Simulation summary

monoclinic manganese carbonate (MnCO3) (space group P2/c, no. 13), ++− spin pattern / DFT-PBEsol / maximum site-projected spin moment 4.477 μB / ΔE vs. the calculation with initially parallel spins -21.99 meV per Mn atom; vs expt.: MnCO3 (calcite, R-3c): ordered moment = 5 μB (for Mn)